- Ga2TiMg (space group P4/mmm), (103) surface: r2SCAN γ_surf 1.1 J m-2
- Y4Ni3Bi8 (space group P-42m), (101) surface, no spin: r2SCAN+rVV10 γ_surf 1.0 J m-2
- CdTm3N (space group Pm-3m), (100) surface: r2SCAN γ_surf 1.2 J m-2
- AgZn3InS5 (space group P1), (012) surface: r2SCAN γ_surf 0.5 J m-2
- RhHoO3 perovskite, (111) surface: r2SCAN (remark: may be polar) γ_surf 2.1 J m-2
- BiSc4Se2 (space group Cmcm), (131) surface: r2SCAN γ_surf 0.8 J m-2
- magnesium selenate (space group Cmcm), (010) surface: r2SCAN γ_surf 0.7 J m-2
- Ta15MnZn8N32 (space group P1), (001) surface: r2SCAN γ_surf 1.3 J m-2
- manganese orthotellurate (space group R-3), (0001) surface: r2SCAN+U γ_surf 0.9 J m-2
- Sn2AuNi (space group P-3m1), (11-20) surface, NSP calculation: LDA γ_surf 1.2 J m-2
- GaZnAsS (space group Pmn2_1), (100) surface: r2SCAN γ_surf 0.6 J m-2
- Lu3C2Sb (space group P6_3/mmc), (0001) surface: r2SCAN γ_surf 1.1 J m-2
- SrSi2B2O8 (space group P-1), (1-10) surface: r2SCAN+rVV10 γ_surf 0.9 J m-2
- karrooite (magnesium dititanate) (space group Cmcm), (110) surface: r2SCAN γ_surf 0.9 J m-2
- BeY2CaO5 (space group Pna2_1), (011) surface: r2SCAN (remark: may be polar) γ_surf 1.4 J m-2
- Zr8C5 (space group R-3m), (0001) surface: r2SCAN γ_surf 2.1 J m-2
- SnAl2La2 (space group P4/mbm), (221) surface: r2SCAN γ_surf 0.9 J m-2
- Ga5PdTm (space group P4/mmm), (102) surface: r2SCAN γ_surf 1.0 J m-2
- Mo2MgO4 (space group Fd-3m), (111) surface: r2SCAN+U+rVV10 γ_surf 2.0 J m-2
- D022 Pd3Ta (space group I4/mmm), (111) surface: LDA γ_surf 2.6 J m-2
- Cu5Ge2Se7 (space group C2), (31-1) surface: r2SCAN γ_surf 0.5 J m-2
- In3CuSm2 (space group P3m1), (0001) surface: r2SCAN γ_surf 1.2 J m-2
- C2SO4F4 (space group P2_1/c), (100) surface: r2SCAN+rVV10 γ_surf 0.1 J m-2
- WSn7Ag16Te8S16 (space group Fmm2), (110) surface: r2SCAN (remark: perhaps lowered by a distortion) γ_surf 0.4 J m-2